TlSe-type In0.5Ga0.5Se, Sn_{Ga} center, substituted fraction x = 1/8 | DFT (r2SCAN) | N(E) within ~0.4 eV of E_F: 0.065 states/eV per atom
SnPd4 (Fdd2, #43), neutral V_{Pd} center (12-fold site), 30-atom simulation cell | DFT (r2SCAN) | N(E) within ~0.4 eV of E_F: 0.531 states/eV per atom
GaCa5Ge2 (I4/mcm, #140), neutral Ge_{Ga} center, 32-atom simulation cell | DFT (r2SCAN) (remark: doubtful: the average over energy may be far from the value at the Fermi level itself, and can even change the other way) | N(E) within ~0.4 eV of E_F: 0.542 states/eV per atom
Ga2CuRh4Cr (P4/mmm, #123), Ge_{Ga} center (site 2 of 2), substituted fraction x = 1/8 | DFT-PBEsol | N(E) within ~0.4 eV of E_F: 0.618 states/eV per atom | net spin magnetisation per cell: 0.048 Bohr magnetons | largest single-site spin moment (m_max): 2.382 Bohr magnetons | spin polarization around the Fermi energy: -1.89 %
Ir3Ba2O8 (C2/m, #12), neutral V_{Ba} center, 26-atom simulation cell | hybrid DFT (HSE06) (remark: doubtful: the average over energy may be far from the value at the Fermi level itself, and can even change the other way) | N(E) within ~0.4 eV of E_F: 0.230 states/eV per atom
Al3Mo4SiGe4 (Imm2, #44) | DFT-PBEsol | N(E) within ~0.4 eV of E_F: 0.522 states/eV per atom | ΔE_mix vs. I4mm MoAlGe and I4mm MoSiGe: -10.71 meV/atom
HfFe5B2 (Immm), Mn substituting for Fe (9-fold site), 1 in 15 | optPBE-vdW | N(E) within ~0.4 eV of E_F: 0.691 states/eV per atom | spin polarization around the Fermi energy: -13.56 % | net spin magnetisation per cell: 27.43 Bohr magnetons | largest single-site spin moment (m_max): 1.978 Bohr magnetons
MnCrSe4, neutral V_{Se} center (next to 2 Cr and 1 Mn) in a sheet, 36-atom simulation cell | DFT (r2SCAN) | N(E) within ~0.4 eV of E_F: 0.328 states/eV per atom | spin polarization around the Fermi energy: 67.60 % | net spin magnetisation per cell: 32.51 Bohr magnetons | largest single-site spin moment (m_max): 3.487 Bohr magnetons
Zr5Hf2C3N4 (Cm, #8) | r²SCAN+D3(BJ)+SOC | N(E) within ~0.4 eV of E_F: 0.219 states/eV per atom
Zr4Hf2CN5 (Pmmm, #47), neutral C_{N} center (site 2 of 3), 48-atom simulation cell | hybrid DFT (HSE06) | N(E) within ~0.4 eV of E_F: 0.263 states/eV per atom
WB (C2/c, #15) | GAM | N(E) within ~0.4 eV of E_F: 0.381 states/eV per atom
Al2WTi4C3 (R3m, #160), neutral Al_{W} center, 40-atom simulation cell | r²SCAN+SOC | N(E) within ~0.4 eV of E_F: 0.338 states/eV per atom